Computed values

| Compound | System | Theory | Remark | Interlayer spacing between cation layers 7 and 8 (numbered from the positively polarized surface) [angstrom] |
|---|---|---|---|---|
| polar o-phase (Pca21) Hf0.5Zr0.5O2 (101) film with 8 layers of metal ions and vacuum on both sides | [001] polar axis, Hf and Zr on alternating atomic planes, HF adsorbed on both surfaces at 1 per 37 Å² each | r2SCAN+rVV10 | not checked against measurements; it may have no barrier to the lower form; only metastable | 1.686 |